At the HSEsol level, Ga2TeS2 in I41md shows a theoretical energy gap of 3.00 eV.
At the an optimally tuned hybrid with PBEsol's permittivity level, Tb2S3 in R-3c (permittivity: PBEsol) (remark: 4f levels left out) shows a theoretical energy gap of 3.84 eV.
According to r2SCAN meta-GGA, Mn2VGa in Fm-3m, No. 225 has a theoretical energy gap of 0.00 eV.
According to r²SCAN+rVV10, Ti3TaC3O2 in P3m1, No. 156 has a theoretical energy gap of 0.00 eV.
According to DFT (PBE), La5Pb3I in P63/mcm, No. 193 has a theoretical energy gap of 0.00 eV.
According to HSE06 hybrid DFT, Ru2Se3Br in R-3 has a theoretical energy gap of 0.84 eV.
At the HSEsol level, Li3BiF6 in P63/m, No. 176 shows a theoretical energy gap of 5.99 eV.
According to HSE06 hybrid DFT, Sr2Sn in Fm-3m has a theoretical energy gap of 0.91 eV.
At the r²SCAN+rVV10 level, PbSnS3 in Pnma, No. 62 shows a theoretical energy gap of 1.20 eV. As measured, it has a band gap of 1.05 eV (orthorhombic).
According to HSE06 hybrid DFT, Na2PdTe in P-3m1, No. 164 has a theoretical energy gap of 0.84 eV.
According to HSE06+D3, BiBO3 in P6322 has a theoretical energy gap of 3.84 eV.
According to r2SCAN meta-GGA, MnNi2Be in P4/mmm has a theoretical energy gap of 0.00 eV.
According to HSE06 hybrid DFT, PbF2 in P-62c has a theoretical energy gap of 5.05 eV. Experimentally, PbF2 (CaF2 type, Fm-3m) has a band gap of 5.0 eV (approximate).
According to HSE06 hybrid DFT, Ca2CdS3 in Immm, No. 71 has a theoretical energy gap of 3.40 eV.
According to HSEsol, BaHg3S4 in I222 has a theoretical energy gap of 2.10 eV.
According to DD-r²SCANH with spin-orbit coupling, MoO3 in Cmcm, No. 63 has a theoretical energy gap of 1.16 eV. Experiment gives MoO3 (Pnma) a band gap of 2.9 eV.